First-principles data

| Compound | Symmetry | Functional | Remark | Energy of mixing from RhIn and LaIn in the Pm-3m structure [meV/atom] |
|---|---|---|---|---|
| LaRh3In4 | Im-3m | r²SCAN | doubtful: the cell and its end members may not have kept one structure | 563.9 |
| La3RhIn4 | Im-3m | LDA (VWN) | doubtful: it includes the strain energy of another functional's geometry | 320.8 |